First-principles data

- monoclinic Cs2In2Sb3 (P21/c), Cu_i center: r2SCAN+rVV10, against HSE06's band edges defect's donor level, below the conduction-band bottom 0.75 eV, defect's acceptor level, above the valence-band top 0.72 eV, defect's deepest level, from the nearer band edge 0.72 eV
- tetragonal TiMnPt2(100) surface (P4/mmm): DFT-r2SCAN surface energy 2.15 J/m2
- cubic Rh3Si7(211) surface (Im-3m): DFT-r2SCAN surface energy 1.11 J/m2
- triclinic Sr5Ti2N6 (P-1): DFT-HSE06 calculated band gap 2.41 eV
- triclinic Sr3Al3N5 (P-1): G0W0 with spin-orbit coupling calculated band gap 3.74 eV
- Ba2(O2)F2 (C2/m), (001) surface: r2SCAN+rVV10 (remark: about 0.9 eV less on a face of like energy) semilocal electron affinity 1.27 eV, semilocal ionisation energy 5.09 eV
- monoclinic Li2Cd2O3(201) surface (C2/m): DFT-r2SCAN surface energy 0.53 J/m2
- Ho3Pt4Al4 (Immm): r2SCAN+rVV10 bulk modulus 133 GPa
- cubic NaSrMnH6 (F-43m): DFT-HSE06 calculated least direct gap 2.75 eV
- rhombohedral Cs6SeI4(12-32) surface (R-3c): r2SCAN+rVV10 surface energy 0.20 J/m2
- calcium metaborate-I(001) surface: DFT-r2SCAN surface energy 0.44 J/m2
- ilmenite-type MgSnO3 (R-3): DFT-r2SCAN density 5.62 g/cm³, energy above competing phases 9 meV/atom, cohesive energy 5.01 eV/atom
- B1 scandium arsenide: DFT-r2SCAN density 4.85 g/cm³, energy above competing phases -408 meV/atom, cohesive energy 5.04 eV/atom, states at Fermi level 0.11 per eV per atom; vs measured: cohesive energy = 4.9 eV per atom (heats of formation)
- Hg2CdSeS2 (Cmc21): DFT-r2SCAN shear modulus 15 GPa, Young's modulus 41 GPa
- Y3Pd2Ag3 (P-62m): r2SCAN+rVV10 net moment 0.00 μB/atom
- Pt2GaSi2 (P63/mmc), (10-10) surface: RPBE adsorption energy of H by RPBE -0.33 eV
- triclinic Sb17S27(-111) surface (P1): DFT-r2SCAN surface energy 0.16 J/m2
- Tl2TeO2F4 (C2/m), (001) surface: r2SCAN+rVV10 (remark: the crystal distorts in a learned potential) semilocal ionisation energy 6.63 eV, semilocal electron affinity 3.47 eV
- triclinic CsSnSe3 (P-1): r2SCAN+rVV10 energy of formation -0.78 eV/atom
- triclinic AgTe5 (P-1): optB86b-vdW volume 30.5 Å³/atom
- tetragonal HfVGa (I4/mmm): r2SCAN+rVV10 largest atomic moment 1.14 μB, magnetisation 0.00 T, size of the spin polarisation at Fermi level 0.00 %, lead of parallel spins over the best other order -37 meV per magnetic atom
- orthorhombic Ni5ZrO4(BO3)2(010) surface (Pnma): r2SCAN+U surface energy 1.33 J/m2
- LaAsSe4 (P-1): rev-vdW-DF2 net moment 0.00 μB/atom
- AgCuZnSnSe4 (I-4), neutral Zn vacancy: DFT-r2SCAN change of the net moment by a vacancy 0.00 μB